Formula  Symmetry  Case  Functional  Remark  Electron affinity [eV]
C2 F6 O6 S2 Zn1  R-3, No. 148  2D slab, 2L  HSEsol  -  1.16
wurtzite magnesium monosulfide(11-20)  -  film thickness 10.1 Å  TASK  -  0.98
Cd1 In4 S1 Sb4(11-20)  R3m, No. 160  film thickness 9.1 Å  HSE06  -  3.62
Al1 Ga4 In1 Sb6(010)  Cm, No. 8  film thickness 6.5 Å  r2SCAN  -  4.38
Lu2Si2O7  P21/c  (010) surface, 10.6 Å film  PBEsol+D3  -  2.53
ordered InAs0.4Sb0.6(010)  Cm, No. 8  film thickness 9.0 Å  HSE06  -  3.71
Al2 B2 Ga1 N5(010)  Imm2, No. 44  film thickness 7.1 Å  LDA  -  2.65
BiSeBr  -  neutral Se vacancy in a sheet, 36-atom cell  sX-LDA  doubtful  4.77
HgI2  -  Cd substituting for Hg in a sheet, 1 in 8  BEEF-vdW  -  4.62
H1 Hg1 I1  P1, No. 1  2D slab, 1-layer slab  HSE06+D3  -  4.15
ordered CdS0.2Te0.8(100)  I-4m2, No. 119  film thickness 4.5 Å  HLE16  -  4.25
Se8 Sn1 Ti2 Zr1  -  neutral titanium vacancy in a sheet, 24-atom simulation cell  HSE06  -  5.42
FeF2  C2/m  (110) surface, 6.5 Å film  HSE06  not the ground state  2.61
Be1 Cd1 Se2(010)  Pna21, No. 33  film thickness 11.9 Å  PBEsol  -  3.70
Ga4AlAs5  Imm2  (100) surface, 6.0 Å film  optB88-vdW  -  4.77
Cd1 I6 Pb2  P-31m, No. 162  2D slab, 2L  TASK  -  3.12
cobalt phosphosulphide(010)  P21/c, No. 14  film thickness 10.7 Å  r2SCAN+rVV10  -  4.89
Bi2PoSe2  R3m  sheet, 2 layers  r2SCAN+rVV10  doubtful  5.84
As1 Fr1 Na2 S4(100)  I-42m, No. 121  film thickness 3.6 Å  SCAN+rVV10  -  3.08
Cl5 Fr2 O1 Ta1(100)  I4mm, No. 107  film thickness 7.1 Å  PBEsol  -  3.80
Ge1 Se1 Te1  P21/m, No. 11  2D slab, 1-layer slab  optPBE-vdW  -  4.47
Ba2 S6 Th1(100)  P42/nmc, No. 137  film thickness 8.2 Å  PBEsol  -  3.74
Si4CGe3  I-42m  (100) surface, 10.5 Å film  HSE06  -  4.53
ordered In0.5Ga0.5F3(11-20)  R-3, No. 148  film thickness 5.2 Å  HISS  -  5.06
Cl4 H1 Na5(11-20)  R-3m, No. 166  film thickness 7.8 Å  r2SCAN-L  -  1.38
BaSrZn2Sn2  P-3m1  (11-20) surface, 4.6 Å film  r2SCAN+SOC  -  2.74
Ga3N2P  P3m1  (11-20) surface, 6.8 Å film  HSE12  -  3.74
Cu2O3  Fdd2  (010) surface, 8.9 Å film  r2SCAN  -  6.75
Al1 N1 Si1 Ti1(10-10)  P63mc, No. 186  film thickness 4.9 Å  PBEsol  doubtful: a label or description may not fit the structure that was computed  3.73
Cs2 I4 Mg1(100)  I4/mmm, No. 139  film thickness 14.5 Å  HSE03  -  2.59
Ba3SiO  Pnma  (001) surface, 11.1 Å film  SG4  -  1.39
ordered In0.4Ga0.6Sb(100)  I-4m2, No. 119  film thickness 4.4 Å  PBEsol  -  4.00